Computed values

Crystal  Space group  Case  Method  Remark  Result
SnTa2Mg  P4/mmm  -  DFT-PBEsol  -  formation enthalpy 0.10 eV/atom
GaGeTe  C2/m  +1.5% uniaxial strain along [100]  DFT-HSE06  -  calculated bandgap 0.73 eV
ZnBa2O2Cl2  C2/m  -  SCAN+rVV10  doubtful  hole eff. mass (directional harmonic avg.) 3.119 m0
ordered Si0.5Ge0.5  P-3m1  -  DFT (LDA)  -  formation enthalpy 0.03 eV/atom